First-principles data

r²SCAN run on low-density amorphous InGaZnO₄ (5.53 g/cm³), O atom (bonded to 3 In at 2.08 to 2.22 Å), defect-free, quenched sample 5 (remark: such values missed their lab check; a learned potential made the glass) finished: oxygen-17 quadrupolar coupling C_Q = 2.18 MHz, EFG tensor asymmetry = 0.39
optB88-vdW//r2SCAN+rVV10 run on amorphous SiO2 with 4.1 OH per nm², reaction [C2H3O2]* + Mo(NtBu)2(NMe2)2 → NMe2* + [C2H3O2]Mo(NtBu)2(NMe2) (Mo(NtBu)2(NMe2)2 = bis(tert-butylimido)bis(dimethylamido)molybdenum) at a full inhibitor layer of acetic acid (bound by AcOH + OH* → C2H3O2* + H2O; 3.4 per nm²), less one molecule per cell,, 1.45 nm² cell (remark: not checked against measurements; an unconfirmed saddle; one patch of a glass that a learned potential made; the slab has a lower form) finished: ETS − E(separated reactants) = -0.35 eV, activation energy Ea referenced to the adsorbed state = 0.95 eV
optB88-vdW//rev-vdW-DF2 run on the reaction AlClI3* → AlI3* + Cl* on Al-terminated θ-CuAl2(001) (remark: this method puts whole depositions too far uphill; an adsorbate has partly split) finished: ΔrE for separately adsorbed species = -0.25 eV
r2SCAN+rVV10 run on tetragonal (P42/nmc) HfO2 with La on 6.25% of the cation sites and Ta on 6.25% of the cation sites, stress-free, one quasi-random Hf28La2Ta2O64 cell (remark: this method missed its lab check; the tetragonal cell is distorted, and is tetragonal only on average) finished: relative energy with respect to the ferroelectric Pca2_1 phase = 42.9 meV per formula unit
r2SCAN+rVV10 run on biaxially strained (+3.0%) clean Si(001)-(2×1), reaction P (adatom) + Si (top layer) → P (top layer) + Si (adatom) (an adatom's exchange into the top layer), 2.51 nm² cell (remark: a bare dimer is flat rather than buckled in some state; its electronic state is in doubt; on this stretched face a flat dimer may be lower) finished: zero-point correction to ΔE_rxn = 0.00 eV
ωB97X-D3(BJ) run on the gas-phase addition CrO2Cl2 + HCl → CrO(OH)Cl3 finished: H···Cl separation in the product after cleavage of this bond = 2.42 Å, MBO(H···Cl) for the cleaved bond in the product = 0.03, new Cr–Cl bond length in the product = 2.27 Å, Mayer bond order (MBO) of the newly formed Cr–Cl bond in the product = 0.98, new H–O bond length in the product = 0.97 Å, Mayer bond order (MBO) of the newly formed H–O bond in the product = 0.91
r2SCAN + transition-state theory run on vacant O site in amorphous In–Ga–Zn oxide (In:Ga:Zn = 2:3:1), 174-atom sample no. 7 (remark: a learned potential made the glass; not checked against measurements; a lower path may be missing) finished: base-10 logarithm of the defect diffusivity in cm²/s at 100 °C in the +2 charge state = -21.0, base-10 logarithm of the defect diffusivity in cm²/s at 200 °C in the +2 charge state = -16.8, base-10 logarithm of the defect diffusivity in cm²/s at 300 °C in the +2 charge state = -14.1, base-10 logarithm of the defect diffusivity in cm²/s at 400 °C in the +2 charge state = -12.2
RPBE//rev-vdW-DF2 run on CF₂* dissociation to CF* + F* at the (211) surface of rhodium (remark: not checked against measurements) finished: ΔrE for separately adsorbed species = -0.76 eV
LAK on r2SCAN geometries run on amorphous Ga-Zn oxide (Ga:Zn = 5:1), O atom (bonded to 3 Ga; 2.58 Å from the defect) at an O vacancy (charge 0; the missing O was bonded to 2 Ga and 1 Zn; nearest metals Ga at 1.6 Å, Ga at 1.8 Å, Zn at 2.5 Å, Ga at 3.0 Å and Ga at 3.3 Å) (remark: such values missed their lab check; a learned potential made the glass) finished: oxygen-17 quadrupolar coupling C_Q = 4.06 MHz
GGA-PBEsol run on h-BN-like AlN with 25% Gd substitution on the cation sublattice, layers constrained to be planar, stress-free, one quasi-random Al36Gd12N48 cell (remark: not checked against measurements) finished: ΔE relative to wurtzite = 230.5 meV per formula unit
HISS run on 4H-SiC [P63mc], Mg on Si's site, on the quasi-cubic site of Si, net spin 1 μB at charge -1 and 0 μB at charge -2 (remark: such barriers missed their lab check, and real ones can be far lower) finished: classical e⁻ capture barrier (CCD curve crossing, q_initial = -1) = 1.42 eV, Marcus barrier for conduction-band electron capture by the -1 charge state = 1.63 eV, hole capture barrier from Marcus theory (initial charge state -2) = 0.46 eV
PBE0-D3(BJ)//ωB97X-D3(BJ) run on ion-pair dissociation of gaseous Ga(PH₃) into Ga⁻ and PH₃⁺ by electron impact (remark: not checked against measurements; an atom's spin-orbit lowering may be too small) finished: thermodynamic threshold (T = 0 K) = 9.72 eV
r²SCAN run on hcp Ru(0001) on both sides of 3.5 O atoms per nm², listed from the bottom up, close-packed rows parallel (remark: an idealized interface) finished: net Bader charge per unit area of the O = -3.0 e/nm²
PBE0-D3(BJ)/SMD//B3LYP-D4 run on the aqueous cleavage of the Si-O bond of Si(OH)3-OH by acetic acid, 3 further explicit waters, etchant at 1 mol/L, associative path (remark: this method missed its lab check; the change with temperature is unreliable) finished: log₁₀(k_TST/s⁻¹) per bond (80 °C, [etchant] = 1 M) = 1.6
ωB97M-V//ωB97X-D3(BJ) run on the gas-phase dissociative ionization e⁻ + Zr(SiH3)4 → Zr(SiH3)3⁺ (rearranged) + SiH3 + 2 e⁻ (remark: not checked against measurements) finished: thermodynamic threshold (T = 0 K) = 7.95 eV
RPBE + transition-state theory with r2SCAN vibrations run on orthorhombic AlHf [Cmcm], 0.2 at.% excess Hf (remark: the same calculation in r2SCAN missed its lab check on diffusion in compounds; a lower path may exist) finished: activation energy for net-transport (non-tracer) diffusion of Hf along the c axis at 300 °C = 2.04 eV, log₁₀(Dc / cm² s⁻¹) for net Hf transport at 100 °C (non-tracer) = -33.3, log₁₀(Dc / cm² s⁻¹) for net Hf transport at 300 °C (non-tracer) = -23.7, log₁₀(Dc / cm² s⁻¹) for net Hf transport at 400 °C (non-tracer) = -21.0
optB88-vdW//r2SCAN+rVV10 run on bare Mo(110) surface, MoO2Cl2 adsorbed on a full inhibitor layer of benzenethiol (bound by PhSH → C6H5* + S* + ½ H2; 2.0 per nm²), 1.54 nm² cell (remark: not checked against measurements) finished: molecular adsorption energy (negative if bound) = -1.95 eV
r²SCAN run on cubic O₃Y₂ [Ia-3], silicon substitutional on yttrium (SiY), charge -1, on the Y site with 6 O at 2.25 to 2.33 Å finished: mean Bader charge on 2 Y atoms at 3.6 Å from the defect centre = 2.20 e, Bader charge on a single O atom at 3.8 Å from the defect centre = -1.46 e, Bader charge on a single O atom at 4.0 Å from the defect centre = -1.46 e, mean Bader charge on 2 Y atoms at 4.1 Å from the defect centre = 2.20 e
ωB97M-V//ωB97X-D3(BJ) run on gaseous Hf(NCO)3, name: tris(isocyanato)hafnium finished: Hf 5d character of the orbital vacated on vertical ionization = 59 %, Hf 6s character of the orbital vacated on vertical ionization = 34 %, proportion of the orbital losing an electron on vertical ionization that is not described by the free atoms' occupied shells = 7 %, root-mean-square radius of the orbital emptied on vertical ionisation = 1.6 Å
rev-vdW-DF2 run on otherwise H-passivated (110) surface of Si, band of the Si-H stretch of SiH bonded to three Si (2 modes per cell) at the reacting site before the step Si2H5* → SiH* + SiH4(g) (at two bonded surface atoms (Si-Si2H5 and Si-H)), 1.3 nm² cell finished: harmonic vibrational frequency (intensity-weighted average) = 2089 cm^-1
r2SCAN + T-matrix and Boltzmann transport run on c-BN, iron substitutional on boron (FeB), charge +1, no free-carrier scattering, 1e20 defects/cm³ (remark: this method missed its lab check on dopants that give free carriers; the defect's scattering is probably a little low) finished: average phonon-defect scattering rate at 3 THz due to force-constant changes only = 0.077 ns⁻¹, average phonon-defect scattering rate at 4 THz due to force-constant changes only = 0.26 ns⁻¹, average phonon-defect scattering rate at 6 THz due to force-constant changes only = 1.5 ns⁻¹, average phonon-defect scattering rate at 8 THz due to force-constant changes only = 6.0 ns⁻¹, average phonon-defect scattering rate at 12 THz due to force-constant changes only = 75 ns⁻¹, average phonon-defect scattering rate at 16 THz due to force-constant changes only = 110 ns⁻¹
CCSD(T)//ωB97X-D3(BJ) run on gas-phase dissociative ionization e⁻ + Ti(NH2)2(NMe2) → Ti(NH2)(NMe2)⁺ + NH2 + 2 e⁻ (remark: not checked against measurements) finished: thermodynamic threshold (T = 0 K) = 10.30 eV
r2SCAN+rVV10 run on t-phase HfO₂ (P42/nmc) with 3.12% Sr (cation-site basis) and 1.56% compensating O vacancies (O-site basis), clamped to the polar phase's (111) plane at +3% biaxial strain, in its own lowest orientation, one quasi-random Hf31SrO63 cell (remark: not checked against measurements; the tetragonal cell is distorted, and is tetragonal only on average) finished: ε∞ (mean) = 4.65
GGA-PBEsol run on antipolar o-Hf₀.₅Zr₀.₅O₂ (Pbca) with Ce substituted at 25% of the cation sites, stress-free, one quasi-random Hf12Zr12Ce8O64 cell (remark: not checked against measurements) finished: computed band gap (counting any defect levels) = 2.04 eV